Computed values

- Sc<sub>2</sub>(CN<sub>2</sub>)<sub>3</sub> (P6<sub>3</sub>/mcm, #193): r2SCAN volume 13.9 Å³ per atom
- C<sub>3</sub>H<sub>3</sub>O<sub>3</sub>N<sub>3</sub> (R32, #155): optB86b-vdW volume 10.0 Å³ per atom